DFT results

## orthorhombic Ni<sub>6</sub>SbW [No. 25]
r²SCAN results
W 5d partial density of states at the Fermi level per eV per W atom: 1.05
Ni 3d partial density of states at the Fermi level per eV per Ni atom: 0.56
Sb 5s partial density of states at the Fermi level per eV per Sb atom: 0.047
Sb 5p partial density of states at the Fermi level per eV per Sb atom: 0.21

## orthorhombic Ca<sub>4</sub>RhZn<sub>3</sub> [No. 25]
r²SCAN results
Ca 3d partial density of states at the Fermi level per eV per Ca atom: 0.51
Rh 4d partial density of states at the Fermi level per eV per Rh atom: 0.28
Zn 3d partial density of states at the Fermi level per eV per Zn atom: 0.007

## orthorhombic B<sub>8</sub>Mn<sub>3</sub>Mo<sub>3</sub> [No. 25]
r²SCAN results
Mo 4d partial density of states at the Fermi level per eV per Mo atom: 0.64
Mn 3d partial density of states at the Fermi level per eV per Mn atom: 0.66
B 2p partial density of states at the Fermi level per eV per B atom: 0.086

## orthorhombic BiOSc<sub>4</sub>Sn [No. 63]
r²SCAN results
Sc 3d partial density of states at the Fermi level per eV per Sc atom: 0.89
Sn 5s partial density of states at the Fermi level per eV per Sn atom: 0.003
Sn 5p partial density of states at the Fermi level per eV per Sn atom: 0.10
Bi 6s partial density of states at the Fermi level per eV per Bi atom: 0.004
Bi 6p partial density of states at the Fermi level per eV per Bi atom: 0.065
O 2p partial density of states at the Fermi level per eV per O atom: 0.033

## tetragonal CaGe<sub>2</sub>PdPt [No. 129]
r²SCAN results
Ca 3d partial density of states at the Fermi level per eV per Ca atom: 0.35
Pd 4d partial density of states at the Fermi level per eV per Pd atom: 0.33
Pt 5d partial density of states at the Fermi level per eV per Pt atom: 0.25
Ge 4s partial density of states at the Fermi level per eV per Ge atom: 0.056
Ge 4p partial density of states at the Fermi level per eV per Ge atom: 0.46

## CdTlSb [Pnma]
r²SCAN+rVV10 results
Cd 4d partial density of states at the Fermi level per eV per Cd atom: 0.001
Tl 6s partial density of states at the Fermi level per eV per Tl atom: 0.005
Tl 6p partial density of states at the Fermi level per eV per Tl atom: 0.006
Sb 5s partial density of states at the Fermi level per eV per Sb atom: 0.001
Sb 5p partial density of states at the Fermi level per eV per Sb atom: 0.027

## hexagonal Al<sub>3</sub>FeLa<sub>3</sub>Si<sub>2</sub> [No. 189]
r²SCAN results
La 5d partial density of states at the Fermi level per eV per La atom: 0.34
La 4f partial density of states at the Fermi level per eV per La atom: 0.035
Fe 3d partial density of states at the Fermi level per eV per Fe atom: 0.96
Al 3p partial density of states at the Fermi level per eV per Al atom: 0.10
Si 3p partial density of states at the Fermi level per eV per Si atom: 0.13

## Y3Ag3Ga8 [Immm]
r²SCAN results
Y 4d partial density of states at the Fermi level per eV per Y atom: 0.42
Ag 4d partial density of states at the Fermi level per eV per Ag atom: 0.051
Ga 4s partial density of states at the Fermi level per eV per Ga atom: 0.031
Ga 4p partial density of states at the Fermi level per eV per Ga atom: 0.13

## monoclinic Ca<sub>5</sub>LaS<sub>6</sub> [No. 12]
r²SCAN results
Ca 3d partial density of states at the Fermi level per eV per Ca atom: 0.27
La 5d partial density of states at the Fermi level per eV per La atom: 0.76
La 4f partial density of states at the Fermi level per eV per La atom: 0.077
S 3p partial density of states at the Fermi level per eV per S atom: 0.022

## monoclinic IrS<sub>3</sub>Sn [No. 11]
r²SCAN+rVV10 results
Sn 5s partial density of states at the Fermi level per eV per Sn atom: 0.24
Sn 5p partial density of states at the Fermi level per eV per Sn atom: 0.18
Ir 5d partial density of states at the Fermi level per eV per Ir atom: 0.27
S 3p partial density of states at the Fermi level per eV per S atom: 0.22

## tetragonal Ta<sub>3</sub>W [No. 123]
r²SCAN results
Ta 5d partial density of states at the Fermi level per eV per Ta atom: 0.90
W 5d partial density of states at the Fermi level per eV per W atom: 0.70

## Sc4SBr6 [Pbam]
r²SCAN+rVV10 results
Sc 3d partial density of states at the Fermi level per eV per Sc atom: 0.78
S 3p partial density of states at the Fermi level per eV per S atom: 0.020
Br 4p partial density of states at the Fermi level per eV per Br atom: 0.029

## monoclinic Cu<sub>2</sub>NiPt [No. 12]
r²SCAN results
Ni 3d partial density of states at the Fermi level per eV per Ni atom: 0.85
Pt 5d partial density of states at the Fermi level per eV per Pt atom: 0.46
Cu 3d partial density of states at the Fermi level per eV per Cu atom: 0.11

## Y2RuAl4Ge2 [I4/mmm]
r²SCAN results
Y 4d partial density of states at the Fermi level per eV per Y atom: 0.59
Ru 4d partial density of states at the Fermi level per eV per Ru atom: 0.39
Al 3p partial density of states at the Fermi level per eV per Al atom: 0.29
Ge 4s partial density of states at the Fermi level per eV per Ge atom: 0.008
Ge 4p partial density of states at the Fermi level per eV per Ge atom: 0.18

## orthorhombic Ni<sub>3</sub>SnY<sub>4</sub> [No. 25]
r²SCAN results
Y 4d partial density of states at the Fermi level per eV per Y atom: 0.86
Ni 3d partial density of states at the Fermi level per eV per Ni atom: 0.37
Sn 5s partial density of states at the Fermi level per eV per Sn atom: 0.027
Sn 5p partial density of states at the Fermi level per eV per Sn atom: 0.51

## tetragonal FeNbTa [No. 107]
r²SCAN results
Ta 5d partial density of states at the Fermi level per eV per Ta atom: 0.35
Nb 4d partial density of states at the Fermi level per eV per Nb atom: 0.45
Fe 3d partial density of states at the Fermi level per eV per Fe atom: 0.25

## tetragonal FeGdSi [No. 129]
r²SCAN results
Gd 5d partial density of states at the Fermi level per eV per Gd atom: 0.42
Gd 4f partial density of states at the Fermi level per eV per Gd atom: 0.022
Fe 3d partial density of states at the Fermi level per eV per Fe atom: 0.63
Si 3p partial density of states at the Fermi level per eV per Si atom: 0.29

## Pd6AuSn [C2/m]
r²SCAN results
Pd 4d partial density of states at the Fermi level per eV per Pd atom: 0.56
Au 5d partial density of states at the Fermi level per eV per Au atom: 0.21
Sn 5s partial density of states at the Fermi level per eV per Sn atom: 0.13
Sn 5p partial density of states at the Fermi level per eV per Sn atom: 0.31

## orthorhombic BaInSn<sub>4</sub> [No. 71]
r²SCAN results
Ba 5d partial density of states at the Fermi level per eV per Ba atom: 0.39
In 5s partial density of states at the Fermi level per eV per In atom: 0.081
In 5p partial density of states at the Fermi level per eV per In atom: 0.24
Sn 5s partial density of states at the Fermi level per eV per Sn atom: 0.052
Sn 5p partial density of states at the Fermi level per eV per Sn atom: 0.27

## NdAuSn [P63mc]
r²SCAN results
Nd 5d partial density of states at the Fermi level per eV per Nd atom: 0.29
Au 5d partial density of states at the Fermi level per eV per Au atom: 0.032
Sn 5s partial density of states at the Fermi level per eV per Sn atom: 0.004
Sn 5p partial density of states at the Fermi level per eV per Sn atom: 0.076

## Zr2Pt9Sn [P4/mmm]
r²SCAN results
Zr 4d partial density of states at the Fermi level per eV per Zr atom: 0.033
Pt 5d partial density of states at the Fermi level per eV per Pt atom: 0.19
Sn 5s partial density of states at the Fermi level per eV per Sn atom: 0.017
Sn 5p partial density of states at the Fermi level per eV per Sn atom: 0.20

## trigonal AgAuBa<sub>6</sub>Rh [No. 163]
r²SCAN results
Ba 5d partial density of states at the Fermi level per eV per Ba atom: 0.60
Rh 4d partial density of states at the Fermi level per eV per Rh atom: 0.12
Ag 4d partial density of states at the Fermi level per eV per Ag atom: 0.011
Au 5d partial density of states at the Fermi level per eV per Au atom: 0.016

## monoclinic ordered Ta<sub>2.5</sub>Nb<sub>2.5</sub>Ir [No. 12]
r²SCAN results
Ta 5d partial density of states at the Fermi level per eV per Ta atom: 0.45
Nb 4d partial density of states at the Fermi level per eV per Nb atom: 0.43
Ir 5d partial density of states at the Fermi level per eV per Ir atom: 0.31

## HgBiSb [I4mm]
r²SCAN+rVV10 results
Hg 5d partial density of states at the Fermi level per eV per Hg atom: 0.005
Bi 6s partial density of states at the Fermi level per eV per Bi atom: 0.037
Bi 6p partial density of states at the Fermi level per eV per Bi atom: 0.37
Sb 5s partial density of states at the Fermi level per eV per Sb atom: 0.042
Sb 5p partial density of states at the Fermi level per eV per Sb atom: 0.46

## monoclinic Ir<sub>2</sub>SeTe<sub>3</sub>Y<sub>6</sub> [No. 12]
r²SCAN+rVV10 results
Y 4d partial density of states at the Fermi level per eV per Y atom: 0.45
Ir 5d partial density of states at the Fermi level per eV per Ir atom: 0.070
Te 5s partial density of states at the Fermi level per eV per Te atom: 0.006
Te 5p partial density of states at the Fermi level per eV per Te atom: 0.086
Se 4p partial density of states at the Fermi level per eV per Se atom: 0.034

## orthorhombic GaIn<sub>6</sub>Mg<sub>5</sub> [No. 71]
r²SCAN results
In 5s partial density of states at the Fermi level per eV per In atom: 0.10
In 5p partial density of states at the Fermi level per eV per In atom: 0.38
Ga 4s partial density of states at the Fermi level per eV per Ga atom: 0.15
Ga 4p partial density of states at the Fermi level per eV per Ga atom: 0.31

## tetragonal AuLaMgSi<sub>2</sub> [No. 119]
r²SCAN results
La 5d partial density of states at the Fermi level per eV per La atom: 0.46
La 4f partial density of states at the Fermi level per eV per La atom: 0.13
Au 5d partial density of states at the Fermi level per eV per Au atom: 0.079
Si 3p partial density of states at the Fermi level per eV per Si atom: 0.22

## PdSnSe2 [Pmn21]
r²SCAN results
Pd 4d partial density of states at the Fermi level per eV per Pd atom: 0.21
Sn 5s partial density of states at the Fermi level per eV per Sn atom: 0.086
Sn 5p partial density of states at the Fermi level per eV per Sn atom: 0.070
Se 4p partial density of states at the Fermi level per eV per Se atom: 0.25

## hexagonal AgAuNi<sub>2</sub>O<sub>4</sub> [No. 187]
r²SCAN+U results
Ag 4d partial density of states at the Fermi level per eV per Ag atom: 0.18
Ni 3d partial density of states at the Fermi level per eV per Ni atom: 0.38
Au 5d partial density of states at the Fermi level per eV per Au atom: 0.46
O 2p partial density of states at the Fermi level per eV per O atom: 0.46

## orthorhombic Ba<sub>2</sub>F<sub>8</sub>La [No. 71]
r²SCAN results
Ba 5d partial density of states at the Fermi level per eV per Ba atom: 0.017
La 5d partial density of states at the Fermi level per eV per La atom: 0.013
La 4f partial density of states at the Fermi level per eV per La atom: 0.013
F 2p partial density of states at the Fermi level per eV per F atom: 0.58

## La5FeZn2 [Pbam]
r²SCAN results
La 5d partial density of states at the Fermi level per eV per La atom: 0.80
La 4f partial density of states at the Fermi level per eV per La atom: 0.096
Fe 3d partial density of states at the Fermi level per eV per Fe atom: 0.64
Zn 3d partial density of states at the Fermi level per eV per Zn atom: 0.009

## orthorhombic BTaV<sub>2</sub> [No. 63]
r²SCAN results
Ta 5d partial density of states at the Fermi level per eV per Ta atom: 0.41
V 3d partial density of states at the Fermi level per eV per V atom: 1.02
B 2p partial density of states at the Fermi level per eV per B atom: 0.10